Computed values

WAlN₂ [#156] by DFT (PBEsol) -> bulk modulus 253 GPa
Cu [Fm-3m] by GFN1-xTB (tight binding) -> bulk modulus 72 GPa [observed: bulk modulus = 140 GPa (293 K, soft)]
AlB2-type VB₂ by r2SCAN meta-GGA -> bulk modulus 296 GPa [observed: bulk modulus = 322 GPa]
WC-type TaC [#187] by DFT (PBEsol) -> bulk modulus 311 GPa [observed: TaC (Fm-3m): bulk modulus = 330 GPa]